Simulation summary

tin(II) chloride phosphate (Sn2(PO4)Cl) [Ama2], negative charge carriers (e⁻) / HSE06 + SOC / Seebeck coefficient α for a doping density of 1e+18/cm³ at 900 K: -669 μV K⁻¹ / Seebeck coefficient α for a doping density of 1e+19/cm³ at 900 K: -471 μV K⁻¹ / Seebeck coefficient α for a doping density of 1e+20/cm³ at 900 K: -277 μV K⁻¹ / Seebeck coefficient α for a doping density of 1e+21/cm³ at 900 K: -107 μV K⁻¹
AlZn2AgTe4 [I-42m] / r2SCAN+rVV10 / cV(298 K): 0.245 kJ/(kg K)